Simulation summary

## Zn2SiO4 [Pbca]
r2SCAN results
frequency of the highest phonon mode: 1005 cm^-1
maximum longitudinal phonon frequency at the Gamma point: 1005 cm^-1
phonon band center: 423 cm^-1
Debye temperature from the mean phonon frequency: 811 K
width of the widest forbidden frequency range between phonon bands: 203 cm^-1
zero-point energy: 78.6 meV/atom
expt.: Zn2SiO4 (willemite, R-3): Debye temperature 815 K (298 K, calorimetric, effective value from heat capacity at room temperature)

## BiAlTeO6 [No. 149]
r2SCAN results
frequency of the highest phonon mode: 760 cm^-1
maximum longitudinal phonon frequency at the Gamma point: 756 cm^-1
phonon band center: 394 cm^-1
Debye temperature from the mean phonon frequency: 757 K
width of the widest forbidden frequency range between phonon bands: 9 cm^-1
zero-point energy: 73.3 meV/atom

## barium rhodium tantalum oxide Ba2RhTaO6 [No. 194]
r2SCAN results
frequency of the highest phonon mode: 847 cm^-1
phonon band center: 317 cm^-1
Debye temperature from the mean phonon frequency: 609 K
width of the widest forbidden frequency range between phonon bands: 50 cm^-1
zero-point energy: 59.0 meV/atom
heat capacity per unit mass at constant volume and 298 K: 0.305 kJ/(kg K)

## sodium copper oxide Na8Cu5O10 [No. 8]
r2SCAN results
frequency of the highest phonon mode: 660 cm^-1
maximum longitudinal phonon frequency at the Gamma point: 652 cm^-1
phonon band center: 294 cm^-1
Debye temperature from the mean phonon frequency: 565 K
width of the widest forbidden frequency range between phonon bands: 6 cm^-1
zero-point energy: 54.8 meV/atom